Simulation summary

NaMg2InSe2S2 [Fmm2] by PBEsol+SOC (remark: doubtful: it includes the strain energy of another functional's geometry) -> mixing enthalpy with respect to I-42m NaMg2InSe4 and I-42m NaMg2InS4 3.612 meV atom⁻¹